Compound	Space group	Functional	Calculated band gap [eV]
Al₂N₃H₃	Imm2	DFT-HSE06	2.90
PbPtO₂	Imma	DFT-r2SCAN	0.39